DFT results

Q: What does DFT-LDA give for AlBN2 [No. 51]?
A: The volume is 11.2 Å3/atom.

Task: estimate the GGA-PBEsol result for CsCoCl3 [R-3m] (remark: not the ground state; doubtful).
Answer: D(E) averaged from about 0.4 eV below to about 0.4 eV above EF 0.620 states/eV per atom and spin polarization near the Fermi level -80.24 %